{"formula": "Ni₃Si", "sg": "Pm-3m", "case": "-0.8% uniaxial strain parallel to [110]", "xc": "GFN1-xTB (tight binding)", "volume [Å³ per atom]": 13}
{"formula": "CN₂NbTa₂", "sg": "P-6m2", "xc": "DFT-PBEsol", "remark": "without LO-TO splitting", "highest zone-center phonon frequency [cm⁻¹]": 691}
{"formula": "NaS₂Y", "sg": "R-3m", "xc": "DFT-HSE06", "calculated smallest direct gap [eV]": 4.159}
{"formula": "CaCN2", "sg": "R-3m", "case": "+1.6% biaxial strain in the (0001) plane, other dimensions held", "xc": "DFT-r2SCAN", "hole mass (harmonic mean over directions) [m_e]": 0.896, "energy relative to the unstrained cell [meV/atom]": 2.654, "mean in-plane stress, positive in tension [GPa]": 2.137}